Formula	Space group	Case	Theory	Remark	Result
CoTi$_3$Hf$_3$Sb$_2$	P$\bar{6}$2m	-	PET-OMat-S (machine-learned potential)	-	bulk modulus B$_0$ 117 GPa
PbSnPt$_{10}$	Pmmm	-	HISS	-	volume per atom 15.9 Å^3/atom
NaK$_2$NF$_6$	Fm$\bar{3}$m	-	DFT (LDA)	-	average electron effective mass 1.34 m0
Al$_3$Sc$_2$SiGe	P$\bar{1}$	ordering with P$\bar{1}$ symmetry, 100% of pairs unlike	hybrid DFT (HSE06)	-	computed energy gap 0.00 eV
PbNiC2O6	R-3m	at 7.5 GPa	vdW-DF2	-	magnetic moment 0.20 Bohr magnetons per atom
Cs$_4$Au$_2$PBi	Amm2	-	DFT (PBEsol)	-	volume per atom 38.1 Å^3/atom
BaGa2Se2Te2	Cccm	-	HISS	-	computed energy gap 2.17 eV
SnBa$_3$F$_2$	Cmcm	at p = 1 GPa	DFT (PBEsol)	-	50th-percentile optical transition energy 1.903 eV
NiTiC$_2$	P4/nmm	-	PET-OMat-S (machine-learned potential)	-	enthalpy of formation -0.16 eV atom⁻¹
C$_7$H$_4$F$_2$Se	P2$_1$/m	at p = 0.5 GPa	rVV10	-	harmonic mean of the directional hole effective masses 5.366 m0
GeSi$_3$C$_3$Sn	P3m1	under uniaxial strain of -3% in the [0001] direction	WC	-	computed energy gap 0.00 eV
NaGaS2	I-42d	on the lattice of AgGaS2	DFT (r2SCAN)	-	computed direct band gap 3.675 eV
In$_6$BSb$_7$	R3	-	evGW@r²SCAN	-	computed direct band gap 0.274 eV
Rh$_2$Fe$_3$	P4/mmm	-	MACE-MPA-0 (machine-learned potential)	-	bulk modulus B$_0$ 199 GPa
SbAlCl$_6$	C2/m	(010) in-plane biaxial strain of -1%	rev-vdW-DF2	-	volume per atom 28.9 Å^3/atom
Mn2Fe3Pt3	R3m	at 9 GPa	DFT (PBEsol)	doubtful: the cells may be in different spin or electronic states, so their differences needn't come from the stated change	relative volume change -9.156 %
Al$_6$NiTi	C2	under uniaxial strain of -2.4% in the [100] direction, other dimensions fixed	hybrid DFT (HSE06)	-	DOS within ~0.4 eV of E$_F$ 0.284 states/eV per atom; E(ε) − E(0) 5.441 meV per atom; uniaxial stress (tension positive) -5.097 GPa
vanadium(IV) sulfide (VS$_2$)	Pa$\bar{3}$	magnetic configuration: parallel	TASK	-	magnetic moment 1.00 Bohr magnetons per atom
Cu$_4$PtSr	P$\bar{6}$m2	-	DFT (r2SCAN)	-	enthalpy of formation -0.26 eV atom⁻¹
Co$_7$Pd$_3$	C2/m	-	HSE03	-	magnetic moment 1.48 Bohr magnetons per atom
MnTl$_2$SiSe$_4$	I$\bar{4}$2m	-	hybrid DFT (HSE06)	-	harmonic mean of the directional hole effective masses 0.641 m0; largest local magnetic moment (spin contribution) 4.560 Bohr magnetons
CClN	Pmmn	-	HSE06+D3	-	computed energy gap 7.44 eV
diruthenium trioxide (Ru$_2$O$_3$)	C2/m	-	DFT (r2SCAN)	-	⟨d⟩ from the Ru site to its 6 NNs 2.073 Å
Pd$_8$Ru	I4/mmm	-	DFT (PBEsol)	-	lowest ω$_{opt}$(Γ) (< 0 if imaginary) 121.2 cm⁻¹